DFT results

formula & space group & case & functional & remark & result \\
\hline
orthorhombic Cd$_{2}$Zn$_{2}$S$_{3}$Se & Amm2 & Va$_{Zn}$[0], 32-atom cell, from the pure elements & r²SCAN & - & ΔE$_{f}$ 4.2 eV \\
ZnCu$_2$GeS$_2$Se$_2$ & No. 42 & neutral $\mathrm{Vac_{Ge}}$, 32-atom cell & r²SCAN & - & avg. 1NN radial relaxation around the defect (+ outward, − inward) -0.077 Å; maximum atomic displacement in the host lattice 0.233 Å \\
RuCo5Ni & R3m & (11-20) surface, 3.8 Å film & r²SCAN & - & mean nearest-neighbor separation 2.304 Å; film thickness measured between the outermost atomic centers 2.405 Å; shortest interatomic distance d$_{min}$ 2.195 Å \\
orthorhombic CsGaBr$_{4}$ (cesium tetrabromogallate) & Pnma & (100) slab, 18.2 Å film & GGA-PBEsol & - & surface formation energy 0.1 J/m2 \\
elpasolite-type K$_{2}$LiFeF$_{6}$ & - & Va$_{Li}$[0], 40-atom cell & LDA+U & - & net magnetic moment of the simulation cell (spin only) 19 μB; largest single-site spin moment (m$_{max}$) 4.280 μB \\
HgSnBi$_{2}$ & - & slab model of the (11$\bar{2}$0) surface, about 9 Å thick ({110} on the underlying cubic axes), with Zn for the outermost Hg & r²SCAN & doubtful & density of states within about 0.2 eV of the Fermi energy 0.487 states/eV per atom \\
trigonal Ta$_{2}$Sn$_{3}$SSe$_{9}$ & P3m1 & Va$_{Ta}$[0] (site 1 of 2), 45-atom cell, from the pure elements & r²SCAN+D3(BJ) & - & ΔE$_{f}$ 3.3 eV \\
NbW2Mo4 & I4mm & (100) surface, 7.9 Å film & r²SCAN+SOC & - & density of states within about 0.2 eV of the Fermi energy 1.008 states/eV per atom \\
hexagonal TiNi$_{7}$ & P$\bar{6}$m2 & - & GGA-PBEsol & - & cell length a 4.977 Å; c-axis length 4.037 Å \\
orthorhombic MoPt$_{2}$ (001) & Immm & 16.5 Å film & LDA & - & WF 5.4 eV \\
tetragonal ordered PbS$_{0.8}$Se$_{0.2}$ (001) & I4/m & 11.9 Å film & AM05 & - & VBM depth below vacuum 4.4 eV \\
Ca3AgIn2 & P4/mmm & - & r²SCAN & - & average volume per atom 27 Å³/atom \\